| Crystal | Symmetry | System | Theory | Computed smallest direct gap [eV] |
|---|---|---|---|---|
| InSbSe5Sn2 | Cmc21, orthorhombic | freestanding sheet, 2 layers | HSE12s | 1.367 |
| (0 1 0) O5RbSr2Ta surface | Immm, orthorhombic | 12.5 Å film | HSE06 | 3.090 |